MACE-MPA-0 (machine-learned potential) predicts that rhombohedral CdSnN2 [R3m, no. 160] (remark: without LO-TO splitting) has a highest-frequency Γ mode without LO–TO splitting of 600 cm-1.
PBE predicts that orthorhombic HfMoN2 [Imm2, no. 44] has an atomic volume of 11.0 Å^3/atom.